With scalar-relativistic CCSD(T), we obtain for a neutral He atom interacting with a neutral Hf atom in vacuum (lowest electronic state found, classical scattering, repulsive part of the potential, vs. center-of-mass energy) (remark: not checked against measurements) a diffusion cross-section Q⁽¹⁾ at E = 100 eV of 1.72 Å², a diffusion cross-section Q⁽¹⁾ at E = 300 eV of 0.885 Å², a diffusion cross-section Q⁽¹⁾ at E = 1000 eV of 0.380 Å² and a diffusion cross-section Q⁽¹⁾ at E = 3000 eV of 0.154 Å².
With scalar-relativistic PBE0, we obtain for an isolated pair of neutral Ar and Ru atoms (lowest electronic state found, classical scattering by the repulsive part of the potential, by centre-of-mass energy) (remark: not checked against measurements) a diffusion cross-section Q⁽¹⁾ at E = 100 eV of 3.87 Å², a diffusion cross-section Q⁽¹⁾ at E = 300 eV of 2.39 Å², a diffusion cross-section Q⁽¹⁾ at E = 1000 eV of 1.27 Å² and a diffusion cross-section Q⁽¹⁾ at E = 3000 eV of 0.620 Å².